chalcopyrite BeSnAs$_2$
functional: r²SCAN
lattice thermal conductivity along the a axis at room temperature from the Boltzmann transport equation with r2SCAN: 26.69 W/(m·K)
b-axis κ$_l$ at room temperature obtained by solving the BTE with the r²SCAN functional: 26.69 W/(m·K)
c-axis lattice thermal conductivity at room temperature from the Boltzmann transport equation with r2SCAN: 24.05 W/(m·K)
phonon MFP at 50% of cumulative κ$_L$ at room temperature from the Boltzmann transport equation with r2SCAN: 237.0 nm
mean κ$_{lat}$ at room temperature with no phonon–isotope scattering (r2SCAN phonon BTE): 27.64 W/(m·K)
relative weight of four-phonon processes in the scattering of heat-conducting phonons at room temperature (r2SCAN Boltzmann transport): 7.5 %